Simulation summary

According to CCSD(T)//ωB97X-D3(BJ), the gas-phase DEA pathway of TaF2(OH) with TaF2⁻ as the ionic fragment and OH as the neutral fragment (remark: not checked against measurements; a ground state's spin is unsure) has a thermochemical threshold energy at 0 K of 4.14 eV.

According to B2GP-PLYP-D3(BJ)//ωB97X-D3(BJ), the gas-phase dissociative electron attachment e⁻ + WCp2 → WCp⁻ + Cp (remark: not checked against measurements; a ground state's spin is unsure; spin-contaminated) has a thermochemical threshold energy at 0 K of 5.39 eV.

At the ωB97M-V//ωB97X-D3(BJ) level, the gas-phase dissociative ionization e⁻ + AlMe2(NMe2) → AlMe(NMe2) + CH3⁺ + 2 e⁻ (remark: not checked against measurements) shows a thermochemical threshold energy at 0 K of 13.43 eV.

At the PBE0-D3(BJ)//ωB97X-D3(BJ) level, the gas-phase dissociative electron attachment e⁻ + SbH2(OMe) → SbH(OMe) + H⁻ (remark: not checked against measurements) shows a thermochemical threshold energy at 0 K of 2.06 eV.

At the r2SCAN-D4//ωB97X-D3(BJ) level, the gas-phase ion-pair formation e⁻ + Zr(SH)4 → Zr(SH)3⁺ + SH⁻ + e⁻ (remark: not checked against measurements) shows a thermochemical threshold energy at 0 K of 8.51 eV.

According to PBE0-D3(BJ)//ωB97X-D3(BJ), the gas-phase dissociative electron attachment e⁻ + MnMe2 → MnMe⁻ + CH3 (remark: not checked against measurements) has a thermochemical threshold energy at 0 K of 1.95 eV.

According to PBE0-D3(BJ)//ωB97X-D3(BJ), the gas-phase electron–ZrS2 collision process yielding the ZrS⁺ fragment ion, a neutral S atom and 2 free electrons (remark: not checked against measurements) has a thermochemical threshold energy at 0 K of 11.96 eV.

According to ωB97M-V//ωB97X-D3(BJ), the gas-phase dissociative ionization e⁻ + SnMe2F2 → SnMe2F + F⁺ + 2 e⁻ (remark: not checked against measurements) has a thermochemical threshold energy at 0 K of 22.62 eV.

According to B2GP-PLYP-D3(BJ)//ωB97X-D3(BJ), the gas-phase dissociative ionization e⁻ + GaCl2(OPh) → GaCl2⁺ + OPh + 2 e⁻ (remark: not checked against measurements; spin-contaminated) has a thermochemical threshold energy at 0 K of 11.28 eV.

According to r2SCAN-D4//ωB97X-D3(BJ), MnOCl⁻ formation by electron attachment to gas-phase MnOCl2 with loss of a neutral chlorine atom (remark: not checked against measurements; the double hybrid and the other functionals disagree) has a thermochemical threshold energy at 0 K of 0.84 eV.

According to PBE0-D3(BJ)//ωB97X-D3(BJ), the H⁻ + GeH2Br⁺ ion-pair channel of gas-phase GeH3Br under electron impact (remark: not checked against measurements) has a thermochemical threshold energy at 0 K of 10.65 eV.

According to B2GP-PLYP-D3(BJ)//ωB97X-D3(BJ), the gas-phase dissociative electron attachment e⁻ + GaMe(nBu) → GaMe + nBu⁻ (remark: not checked against measurements) has a thermochemical threshold energy at 0 K of 1.36 eV.

According to ωB97M-V//ωB97X-D3(BJ), the gas-phase dissociative ionization e⁻ + iPrCpH → C7H9⁺ (SMILES C[CH]C1=CC=CC1) + CH3 + 2 e⁻ (parent molecule: 1-isopropylcyclopentadiene) has a thermochemical threshold energy at 0 K of 9.42 eV.

According to B2GP-PLYP-D3(BJ)//ωB97X-D3(BJ), the gas-phase dissociative electron attachment e⁻ + BMe2(SiCl3) → BMe2⁻ + SiCl3 (remark: not checked against measurements) has a thermochemical threshold energy at 0 K of 3.82 eV.

According to PBE0-D3(BJ)//ωB97X-D3(BJ), the Br⁻ + SF4⁺ ion-pair channel of gas-phase SF4Br under electron impact (remark: not checked against measurements; a species has a lower, rearranged form; the neutral has a lower form) has a thermochemical threshold energy at 0 K of 7.77 eV.

At the B2GP-PLYP-D3(BJ)//ωB97X-D3(BJ) level, the gas-phase ion-pair formation e⁻ + Si(O)MeF → Si(O)Me⁺ + F⁻ + e⁻ (remark: not checked against measurements) shows a thermochemical threshold energy at 0 K of 11.12 eV.